Simulation summary

[PET-OMAD-S (machine-learned potential)] intermetallic Nb6InBi in Pm-3, no. 200: enthalpy of formation = -0.03 eV per atom
[rMS-RPBEl] MgAg2GeO4 in I-4, no. 82 (remark: doubtful: it includes the strain energy of another functional's geometry): enthalpy of formation = -1.20 eV per atom
[DFT-PBEsol] intermetallic LaCo2Ga5 in Immm, no. 71: enthalpy of formation = -0.49 eV per atom
[optB86b-vdW] LuAu4In in Cmmm (remark: doubtful: it includes the strain energy of another functional's geometry): enthalpy of formation = -0.53 eV per atom
[rSCAN] CdPb2HgSTe3 in Pm: enthalpy of formation = -0.36 eV per atom
[DFT (LDA)] silver platinum antimonide (AgPtSb) in F-43m, no. 216: enthalpy of formation = -0.16 eV per atom
[DFT-PBEsol] intermetallic CaNi2InZn2 in P-3m1, no. 164: enthalpy of formation = -0.19 eV per atom
[rSCAN] intermetallic CsK2Au3 in P4/mmm, no. 123 (remark: doubtful: it includes the strain energy of another functional's geometry): enthalpy of formation = -0.29 eV per atom
[PET-OMat-S (machine-learned potential)] intermetallic W2CuRh in Pmm2, no. 25: enthalpy of formation = 0.09 eV per atom
[hybrid DFT (HSE06)] intermetallic Ti8FeRuPd2 in I4/mmm, no. 139: enthalpy of formation = -0.39 eV per atom
[hybrid DFT (HSE06)] intermetallic Ti6PdSn2 in P-62m, no. 189: enthalpy of formation = -0.35 eV per atom
[DFT-PBEsol] intermetallic AuCu2In in I-4m2, no. 119: enthalpy of formation = -0.06 eV per atom
[hybrid DFT (HSE06)] Sr3AgPd2Zn3Ga3 in Cm, no. 8: enthalpy of formation = -0.48 eV per atom
[PET-OMat-S (machine-learned potential)] intermetallic TaRh2Ni in P4/mmm, no. 123: enthalpy of formation = -0.53 eV per atom
[PET-OMat-S (machine-learned potential)] ordered In0.5Ga1.5NAs in R3m, no. 160: enthalpy of formation = 0.05 eV per atom
[SOGGA] intermetallic MgLaY in I4mm, no. 107: enthalpy of formation = -0.05 eV per atom
[DFT-PBEsol] Ge4SnC3 in P3m1: enthalpy of formation = 0.67 eV per atom
[vdW-DF3-opt2] Ga6N2P2SbAs in P1, no. 1 (remark: doubtful: it includes the strain energy of another functional's geometry): enthalpy of formation = -0.22 eV per atom
[r2SCAN+D3(BJ)+SOC] intermetallic Ta3Mo5 in P4/mmm, no. 123: enthalpy of formation = -0.20 eV per atom
[SevenNet-l3i5+D3(BJ) (machine-learned potential)] potassium rubidium beryllium arsenide (K3RbBeAs2) in R3m, no. 160: enthalpy of formation = -0.42 eV per atom
[mBEEF] calcium iridium platinum nitride (Ca2IrPtN2) in Pmmm, no. 47: enthalpy of formation = -0.71 eV per atom
[PET-OMAD-S (machine-learned potential)] zirconium boride (Zr3B4) in Immm, no. 71: enthalpy of formation = -0.92 eV per atom
[DFT (r2SCAN)] CsLi2Au3Br6 in C2/m: enthalpy of formation = -1.02 eV per atom
[SevenNet-l3i5 (machine-learned potential)] intermetallic BaCu2In in Pmma, no. 51: enthalpy of formation = -0.15 eV per atom
[BLYP] AgHfPO5 in C2/c: enthalpy of formation = -2.38 eV per atom
[hybrid DFT (HSE06)] intermetallic SrYAu2Cu2 in P-3m1, no. 164 (remark: doubtful: it includes the strain energy of another functional's geometry): enthalpy of formation = -0.51 eV per atom
[MACE-MPA-0 (machine-learned potential)] intermetallic TaPdCu in P-6m2, no. 187: enthalpy of formation = -0.18 eV per atom
[PET-OMAD-S (machine-learned potential)] SnPb3Ge2Si2 in C2, no. 5: enthalpy of formation = 0.24 eV per atom
[MACE-MPA-0 (machine-learned potential)] hexagonal Pd2Si: enthalpy of formation = -0.69 eV per atom; vs observed: formation enthalpy = -240 kJ/mol (298 K)
[hybrid DFT (HSE06)] Heusler HfPd2Al in Fm-3m, no. 225 (remark: doubtful: it includes the strain energy of another functional's geometry): enthalpy of formation = -0.97 eV per atom
[DFT-PBEsol] CsMgZn3As3 in Pmm2: enthalpy of formation = -0.38 eV per atom
[TPSS] intermetallic ZrVCo in Imma, no. 74 (remark: doubtful: it includes the strain energy of another functional's geometry): enthalpy of formation = -0.24 eV per atom